ωB97M-V//ωB97X-D3(BJ) gives the gas-phase dissociative ionization e⁻ + GaCl2(NEtMe) → GaCl2 + NEtMe⁺ (rearranged) + 2 e⁻ (remark: not checked against measurements) a 0 K thermochemical threshold energy of 8.30 eV. B2GP-PLYP-D3(BJ)//ωB97X-D3(BJ) gives the gas-phase ion-pair formation e⁻ + RhClBr2 → RhClBr⁺ + Br⁻ + e⁻ (remark: not checked against measurements; a ground state's spin is unsure; spin-contaminated) a 0 K thermochemical threshold energy of 8.54 eV. CCSD(T)//ωB97X-D3(BJ) gives the electron-attachment-induced fragmentation of vapor-phase RuS3 into RuS2⁻ and neutral S (remark: not checked against measurements; some of this molecule's thresholds have a large triples correction; a ground state's spin is unsure) a 0 K thermochemical threshold energy of 1.63 eV. B2GP-PLYP-D3(BJ)//ωB97X-D3(BJ) gives the gas-phase ion-pair formation e⁻ + Mo(NtBu)2H2 → Mo(NtBu)2H⁺ + H⁻ + e⁻ (remark: not checked against measurements) a 0 K thermochemical threshold energy of 8.81 eV. CCSD(T)//ωB97X-D3(BJ) predicts that the gas-phase ion-pair formation e⁻ + SiH3(NHtBu) → SiH3⁻ + NHtBu⁺ (rearranged) + e⁻ (remark: not checked against measurements) has a 0 K thermochemical threshold energy of 7.77 eV. B2GP-PLYP-D3(BJ)//ωB97X-D3(BJ) predicts that the gas-phase ion-pair formation e⁻ + Ir(hfac)(CO)2 → Ir(hfac)(CO)⁻ + CO⁺ + e⁻ (hfac: hexafluoroacetylacetonato) (remark: not checked against measurements) has a 0 K thermochemical threshold energy of 14.58 eV. B2GP-PLYP-D3(BJ)//ωB97X-D3(BJ) predicts that the gas-phase dissociative electron attachment e⁻ + Zr(NMe2)3 → Zr(NMe2)2 + NMe2⁻ (remark: not checked against measurements; a ground state's spin is unsure) has a 0 K thermochemical threshold energy of 3.55 eV. PBE0-D3(BJ)//ωB97X-D3(BJ) gives the gas-phase ion-pair formation e⁻ + HfF(NMe2)2 → Hf(NMe2)2⁺ + F⁻ + e⁻ (remark: not checked against measurements) a 0 K thermochemical threshold energy of 9.14 eV.